First-principles data

- tetragonal MgSe<sub>2</sub>Zn (space group #115), Pt interstitial defect, ordered alloy: r²SCAN+rVV10 closest platinum–selenium distance, charge state +2 2.60 Å, closest platinum–selenium distance, charge state +1 2.33 Å, closest platinum–zinc distance, charge state 0 2.36 Å